Relaxed structures from a DFT study of an O vacancy near the interface of amorphous Al2O3 on ZnO(11-20)

They can include metastable forms and reference structures, such as a clean host or a free molecule. Learned potentials proposed many of the starting structures, and made any amorphous part.

A periodic cell (Al100O277Zn128, charge +1, net moment 1 μB), relaxed in HSE06:
505
Lattice="11.2082 10.4233 0 -11.2082 10.4233 0 0 0 24.4161" pbc="T T T"
Zn 7.534 13.132 0.247
Zn -3.662 13.12 0.253
O -7.271 7.166 0.506
O 3.947 7.168 0.499
O -1.521 1.747 0.57
Zn 3.834 5.164 0.609
O -3.65 10.046 0.589
O 7.559 10.052 0.58
Zn -1.657 10.215 0.588
Zn 9.554 10.215 0.577
O -1.555 12.181 0.574
Zn 3.836 15.586 0.607
O -3.648 4.612 0.706
O 1.867 4.628 0.741
O -3.642 15.028 0.691
O 1.86 15.06 0.733
Zn 1.864 2.626 0.776
O -1.731 7.286 0.83
Zn -3.573 7.924 0.82
Zn 1.995 7.921 0.77
Zn 7.629 7.942 0.806
O -9.21 9.821 0.802
O 2.003 9.818 0.813
O -7.423 12.504 0.829
O 3.781 12.515 0.832
Zn 1.86 13.056 0.777
O -1.738 17.719 0.807
Zn 1.99 18.345 0.763
Zn -1.891 5.254 0.926
Zn -7.465 10.497 0.922
Zn 3.746 10.504 0.916
Zn -1.892 15.688 0.917
O -4.488 12.509 2.193
O 6.721 12.514 2.196
Zn -4.561 15.627 2.243
Zn -0.856 2.529 2.254
O 4.734 4.654 2.278
Zn -4.565 5.204 2.259
O 6.687 7.207 2.339
Zn -6.378 7.811 2.256
Zn 4.832 7.816 2.252
O -6.337 9.803 2.33
O -0.825 9.786 2.339
O 4.872 9.807 2.328
O 10.381 9.782 2.33
Zn -10.174 10.411 2.348
Zn -4.483 10.555 2.303
Zn 6.727 10.56 2.294
Zn -0.862 12.956 2.255
O 4.729 15.079 2.28
O 1.046 1.979 2.378
O -0.8 4.53 2.366
O -4.524 7.207 2.357
O 1.125 7.189 2.426
Zn -0.729 7.829 2.426
Zn 1.037 10.412 2.352
O 1.039 12.405 2.378
Zn -6.33 13.109 2.386
Zn 4.878 13.111 2.389
O -0.803 14.958 2.355
O 1.12 17.614 2.419
Zn -0.734 18.25 2.411
Zn 1.037 5.235 2.462
Zn 1.035 15.659 2.459
O -1.728 1.97 3.926
O -3.619 4.603 3.924
O -7.298 7.214 3.904
O 3.914 7.214 3.901
O -3.595 9.799 3.9
O 7.611 9.799 3.893
O -7.301 12.399 3.942
O -1.73 12.395 3.928
O 3.905 12.4 3.944
Zn -3.593 13.05 3.857
Zn 7.618 13.051 3.859
O -3.622 15.025 3.914
Zn 2.027 2.58 3.98
O 2.024 4.563 4.002
Zn -1.744 5.176 3.997
Zn 3.877 5.235 3.951
O -1.715 7.161 3.995
Zn -3.584 7.811 3.97
Zn 2.047 7.842 4.022
Zn 7.622 7.812 3.958
O -9.182 9.814 3.981
O 2.028 9.815 3.985
Zn -7.305 10.411 3.957
Zn -1.727 10.415 3.964
Zn 3.905 10.412 3.956
Zn 9.48 10.413 3.956
Zn 2.025 13.003 3.981
O 2.021 14.986 3.997
Zn -1.746 15.599 3.989
Zn 3.874 15.657 3.953
O -1.718 17.584 3.982
Zn 2.044 18.265 4.016
Zn -0.778 2.57 5.548
Zn -4.496 10.404 5.547
Zn 6.712 10.406 5.54
O -4.494 12.388 5.514
O 6.715 12.389 5.515
Zn -0.777 12.992 5.55
Zn -4.515 15.618 5.546
O 1.097 1.959 5.603
O -0.775 4.551 5.594
O 4.818 4.575 5.558
Zn -4.515 5.195 5.555
Zn 1.091 5.181 5.628
O -4.505 7.176 5.596
O 1.106 7.164 5.622
O 6.704 7.176 5.585
Zn -6.369 7.799 5.552
Zn -0.769 7.785 5.602
Zn 4.839 7.8 5.55
O -6.366 9.777 5.56
O -0.781 9.769 5.58
O 4.842 9.777 5.561
O 10.425 9.769 5.575
Zn -10.123 10.402 5.598
Zn 1.087 10.402 5.601
O 1.097 12.382 5.605
Zn -6.362 13.015 5.561
Zn 4.845 13.015 5.564
O -0.777 14.974 5.585
O 4.818 14.999 5.557
Zn 1.089 15.605 5.623
O 1.104 17.588 5.617
Zn -0.771 18.209 5.589
Zn -3.549 12.976 7.139
Zn 7.658 12.98 7.14
O -3.567 14.958 7.146
O -1.681 1.928 7.189
Zn 2.045 2.567 7.219
O -3.566 4.538 7.156
O 2.035 4.547 7.239
Zn -1.693 5.151 7.232
Zn 3.9 5.176 7.194
O -1.693 7.135 7.22
O -7.294 7.158 7.181
O 3.914 7.156 7.178
Zn -3.559 7.773 7.214
Zn 2.042 7.777 7.241
Zn 7.649 7.775 7.202
O -9.176 9.76 7.206
O -3.561 9.751 7.16
O 2.035 9.758 7.206
O 7.646 9.752 7.154
Zn -7.306 10.387 7.172
Zn -1.692 10.367 7.229
Zn 3.905 10.389 7.176
Zn 9.515 10.369 7.224
O -1.68 12.349 7.191
O -7.291 12.37 7.176
O 3.92 12.371 7.18
Zn 2.047 12.99 7.222
O 2.035 14.97 7.229
Zn -1.694 15.575 7.223
Zn 3.9 15.6 7.194
O -1.694 17.559 7.207
Zn 2.043 18.202 7.235
Zn -0.738 2.519 8.807
O -0.754 4.501 8.848
O 4.842 4.538 8.818
Zn -4.494 5.154 8.768
O 6.726 7.131 8.844
Zn -0.742 7.745 8.823
Zn -6.351 7.768 8.798
Zn 4.859 7.773 8.79
O -6.357 9.745 8.773
O 4.854 9.748 8.779
Zn -4.478 10.345 8.797
Zn -10.108 10.376 8.829
Zn 1.102 10.377 8.825
Zn 6.731 10.355 8.79
O -4.459 12.331 8.779
O 6.751 12.338 8.781
Zn -0.732 12.942 8.808
Zn -6.321 12.978 8.772
Zn 4.887 12.985 8.78
O -0.751 14.923 8.834
O 4.84 14.967 8.815
Zn -4.492 15.576 8.757
Zn -0.737 18.173 8.805
O 1.146 1.937 8.866
Zn 1.112 5.132 8.881
O -4.482 7.134 8.857
O 1.129 7.119 8.876
O -0.758 9.724 8.854
O 10.449 9.728 8.851
O 1.15 12.359 8.87
Zn 1.114 15.558 8.869
O 1.132 17.545 8.87
O -3.55 4.491 10.344
O -3.54 14.902 10.326
O -1.623 1.831 10.441
Zn 3.914 5.142 10.434
O -7.255 7.125 10.43
O -1.659 7.067 10.428
O 3.953 7.121 10.421
Zn 7.692 7.716 10.448
O -9.18 9.722 10.42
O -3.524 9.678 10.38
O 2.039 9.719 10.407
O 7.687 9.682 10.368
Zn -7.322 10.37 10.363
Zn 3.894 10.387 10.372
O -1.621 12.251 10.442
O -7.228 12.361 10.397
O 3.987 12.37 10.405
Zn -3.479 12.921 10.364
Zn 7.723 12.933 10.373
Zn 3.913 15.567 10.441
O -1.654 17.492 10.405
Zn 2.108 2.544 10.481
O 2.043 4.539 10.519
Zn -1.671 5.072 10.502
Zn -3.524 7.709 10.469
Zn 2.084 7.755 10.462
Zn -1.647 10.256 10.549
Zn 9.564 10.258 10.55
Zn 2.114 12.966 10.492
O 2.041 14.96 10.501
Zn -1.665 15.499 10.486
Zn 2.085 18.177 10.462
O -6.301 9.734 11.924
O 4.914 9.757 11.941
Zn -0.587 2.371 12.014
Zn -4.414 5.082 12.022
Zn 4.88 7.777 12.036
O -4.415 12.259 12.045
O 6.795 12.265 12.044
Zn -0.577 12.791 12.013
Zn -6.32 12.914 12.048
Zn -4.391 15.505 11.991
O -0.681 4.348 12.096
Zn -0.759 7.614 12.082
Zn -6.345 7.736 12.072
Zn -4.407 10.218 12.073
Zn 6.808 10.234 12.059
Zn 1.176 10.26 12.134
Zn 4.886 12.93 12.076
O -0.687 14.763 12.079
O -6.302 14.943 12.12
O 4.881 14.955 12.109
Zn -0.749 18.033 12.059
O 1.308 1.804 12.155
Zn 1.156 5.102 12.248
O 6.721 7.059 12.211
O 1.201 7.17 12.238
O -0.708 9.598 12.22
Zn -10.036 10.244 12.159
O 1.305 12.227 12.159
Zn 1.153 15.516 12.219
O 1.21 17.584 12.228
O -0.718 20.013 12.228
O -4.481 7.071 12.251
O -3.199 4.135 13.15
O -1.983 6.51 13.222
O 8.02 9.238 13.206
O -3.159 9.265 13.229
O -8.564 9.424 13.235
O 2.634 9.454 13.211
O -3.21 14.56 13.159
O -1.985 16.915 13.161
O 2.516 4.2 13.425
O 3.722 6.854 13.372
O -1.907 11.969 13.421
O 9.303 11.968 13.416
O -7.462 12.05 13.391
O 3.734 12.052 13.384
Al -3.448 12.875 13.42
Al 7.757 12.875 13.432
O 2.444 14.616 13.438
O 3.728 17.221 13.413
Al -7.067 10.329 13.494
Al 4.132 10.343 13.519
Al 4.01 5.134 13.563
Al 7.848 7.521 13.562
Al -3.358 7.554 13.595
Al 2.259 7.807 13.566
Al -1.542 15.24 13.64
Al 3.992 15.467 13.621
Al 2.257 18.19 13.584
Al 2.191 2.42 13.74
Al -1.55 4.82 13.657
Al 2.179 12.815 13.789
Al -1.622 9.933 13.915
Al 9.538 9.92 13.925
O 0.194 15.982 14.346
O 0.596 2.858 14.392
O 0.22 5.539 14.359
O -5.684 10.007 14.448
O 0.566 13.301 14.382
O 5.484 9.988 14.504
O -0.157 0.232 14.625
O -0.125 10.686 14.618
Al -0.818 1.943 14.845
O -4.428 12.44 14.821
Al -0.821 12.368 14.848
O 6.772 12.435 14.815
O -1.281 8.335 14.859
O 4.928 14.666 14.869
O -1.409 18.704 14.86
O 5.057 4.796 14.978
O -1.671 3.703 15.089
O 1.352 8.13 15.09
O -1.693 14.138 15.092
O 1.282 18.55 15.072
Al -0.065 7.068 15.155
Al -0.133 17.492 15.158
Al 1.279 4.344 15.322
O 7.413 7.077 15.271
O -3.697 7.311 15.341
Al 1.317 14.798 15.256
Al -4.401 10.664 15.359
Al 6.759 10.71 15.382
O -2.636 10.433 15.524
O 8.519 10.417 15.498
O 2.578 3.013 15.748
Al -10.249 9.853 15.717
Al 0.989 9.867 15.706
O -8.819 10.793 15.74
O 2.404 10.833 15.687
O 2.766 15.992 15.703
O 2.687 5.555 15.764
O 2.532 13.423 15.769
Al 5.978 6.179 16.032
Al 6.16 13.648 15.958
Al -4.948 13.533 16.082
Al 3.795 4.212 16.268
O -4.329 4.849 16.27
O 4.909 7.623 16.268
O -6.237 7.7 16.325
Al -2.239 7.768 16.286
Al 3.79 14.583 16.266
Al -2.37 18.071 16.261
Al -4.909 6.511 16.44
O -4.278 15.171 16.547
O -1.075 1.809 16.608
O -0.901 6.635 16.642
O -1.037 12.267 16.624
O -0.961 17.023 16.647
Al -1.228 3.563 16.794
Al -8.047 11.938 16.827
Al 3.167 11.937 16.842
O -6.521 13.143 16.817
Al -1.132 14.03 16.756
O 0.374 4.345 16.903
O 4.658 13.116 16.939
O 0.426 14.836 16.856
Al 3.396 6.759 16.996
O -4.861 10.393 17.03
Al 9.438 10.595 17.05
Al 3.456 17.171 16.98
O 6.328 10.493 17.069
Al -1.714 10.624 17.081
O -0.097 9.738 17.216
O -0.147 20.14 17.211
O -3.93 12.905 17.426
O 7.284 13.159 17.359
O 4.563 5.39 17.492
O 4.557 15.803 17.479
O 8.621 8.725 17.607
Al -6.176 9.123 17.596
Al 5.029 9.098 17.578
O -2.494 8.776 17.676
O 1.746 17.274 17.723
O 1.712 6.841 17.758
O -7.234 10.525 17.835
O 3.915 10.46 17.798
Al -3.771 4.56 17.923
Al 0.18 5.911 17.998
O -4.011 6.582 18.008
Al 0.213 16.351 17.981
Al -3.695 14.54 18.051
O -2.002 4.434 18.152
Al 7.025 11.672 18.23
O -1.974 14.768 18.15
Al -4.174 11.421 18.323
O -7.31 7.918 18.413
O 3.88 7.894 18.397
O 2.178 12.043 18.433
O -9.028 12.05 18.414
O 8.673 11.107 18.609
O -2.477 11.085 18.653
O 2.804 4.163 18.863
Al -3.606 8.078 18.873
Al 7.544 8.177 18.875
Al -0.098 9.026 18.867
O 2.793 14.596 18.89
Al -0.081 19.465 18.862
Al 4.52 14.919 19.04
Al 1.336 3.064 19.096
Al 4.516 4.523 19.064
O -0.531 7.307 19.135
O -5.025 9.158 19.134
O 6.101 9.151 19.15
Al 1.358 13.479 19.135
O -0.511 17.745 19.115
Al 2.379 18.101 19.148
Al 2.37 7.676 19.165
Al -8.352 10.585 19.172
Al 2.845 10.567 19.167
O 6.273 14.595 19.235
O -9.555 9.273 19.282
O 1.64 9.26 19.306
O -4.952 14.496 19.279
O -0.329 2.392 19.352
O 0.41 4.755 19.421
O -0.303 12.799 19.43
O 0.395 15.175 19.387
Al -1.227 3.95 19.744
Al -1.198 14.358 19.764
O 6.294 11.912 19.92
O -4.895 11.825 19.982
Al -1.494 11.664 20.107
Al 9.695 11.685 20.064
O -0.792 9.933 20.216
O 10.398 9.952 20.189
O -2.554 2.771 20.283
O -2.576 13.193 20.259
O 2.191 6.655 20.494
O -3.062 7.72 20.5
O 8.135 7.736 20.466
Al -5.503 10.211 20.497
Al 5.708 10.29 20.458
Al 6.986 13.56 20.514
O 2.19 17.082 20.481
O -7.296 10.292 20.649
O 3.909 10.327 20.643
Al -4.241 13.476 20.611
Al -1.419 17.387 20.625
Al 2.316 4.819 20.667
Al -1.413 6.96 20.657
Al 2.36 15.248 20.683
O 4.191 4.762 20.789
O 4.213 15.172 20.783
O 1.789 3.043 20.863
O -1.726 5.227 20.903
O 1.799 13.488 20.896
O -1.74 15.653 20.882
O -4.318 4.377 21.802
O -0.173 7.625 21.775
O 6.638 9.657 21.824
O -4.34 14.783 21.821
O -0.181 18.045 21.751
O -4.563 9.616 21.854
O -1.059 1.19 21.952
Al -0.318 9.926 21.973
O -9.822 10.591 22.022
O 1.385 10.595 22.039
O -1.087 11.585 21.975
Al -0.327 20.374 21.951
Al 5.285 5.079 22.116
O -5.746 6.836 22.147
O 5.461 6.837 22.141
Al 1.606 7.1 22.146
Al -4.105 7.766 22.127
Al 7.092 7.788 22.104
Al 5.303 15.5 22.108
Al 1.6 17.531 22.133
Al 1.658 1.971 22.195
Al 1.663 12.394 22.209
Al -8.074 10.11 22.338
Al 3.14 10.117 22.329
O 1.826 5.278 22.358
O 1.838 15.718 22.363
Al -2.545 4.939 22.501
O -8.273 8.276 22.526
O 2.938 8.28 22.522
Al -2.545 15.37 22.495
O -7.898 11.992 22.707
O 3.313 11.997 22.715
O -2.727 17.218 22.744
O -2.72 6.783 22.777
O -2.414 3.3 23.097
O -2.412 13.72 23.063
Al -1.078 2.273 23.358
Al -6.629 7.918 23.405
Al 4.579 7.927 23.396
O -1.029 9.221 23.448
Al -1.085 12.69 23.363
O -1.042 19.656 23.417
O 0.686 2.756 23.485
O 0.675 13.164 23.494
O -6.584 14.581 23.496
O 4.636 14.588 23.494
Al -0.986 17.799 23.526
O -0.897 5.321 23.59
Al -0.974 7.362 23.552
O -6.688 9.804 23.563
O 4.52 9.81 23.559
Al -4.846 10.145 23.613
Al 6.363 10.162 23.595
O -5.075 11.986 23.607
O 6.129 11.994 23.625
O -0.904 15.749 23.573
Al -6.647 12.806 23.662
Al 4.563 12.815 23.666
Al 0.851 5.1 23.77
O -4.822 8.232 23.816
O 6.393 8.251 23.786
Al 0.847 15.547 23.766
O 0.884 6.992 23.91
O 0.868 17.431 23.898
